[r2SCAN+U] GdNiO3 (R-3c): shear elastic modulus = 77.2 GPa, E-modulus = 204 GPa, Poisson coefficient = 0.32, calculated density = 8.19 g cm⁻³, bulk modulus = 187 GPa, universal elastic anisotropy (AU) = 0.21
[DFT-HSE06] Fe3O2(BO3) (P2/m): theoretical bandgap energy = 1.03 eV
[DFT-r2SCAN] ordered PdSn₀.₅Ge₀.₅ (P2₁/c): density of states at the Fermi level with spin-orbit coupling = 0.30 per eV per atom
[DFT-r2SCAN] TaRuSrO₆ (P312): number of 4d electrons per ruthenium atom in filled states = 5.5, normalized first moment of the occupied Ru 4d projected density of states about the VBM = -4.13 eV, number of 5d electrons per tantalum atom in filled states = 2.3, normalized first moment of the occupied Ta 5d projected density of states about the VBM = -4.18 eV, number of 2p electrons per oxygen atom in filled states = 4.9, normalized first moment of the occupied O 2p projected density of states about the VBM = -2.81 eV
[r2SCAN+rVV10] C₂₂H₁₀Cl₄N₂ (P1̄): electron DOS effective mass = 3.1 m_e, Nc at 300 K = 1.4e+20 cm⁻³, CB1–CB2 separation = 0.69 eV, effective mass (holes) = 3.8 m_e, m*_DOS,h = 4.8 m_e, effective density of states in the valence band at 300 K = 2.6e+20 cm⁻³
[DFT-r2SCAN] Hf2FeIr2CuGa2 (P-4m2): volume dependence of the magnetic moment, ∂ln m/∂ln V = 2.27, bulk modulus = 181 GPa
[r2SCAN+U+rVV10] RbK2Cu2Cl6 (C2/m): NN Cu–Cl separation = 2.22 Å, NN K–Cl separation = 3.12 Å, NN Rb–Cl separation = 3.31 Å
[DFT-HSE06] SnLa₂O₅ (Pbam): theoretical min. direct gap = 3.81 eV, theoretical Eg (with SOC) = 3.77 eV, theoretical min. direct gap (incl. SOC) = 3.81 eV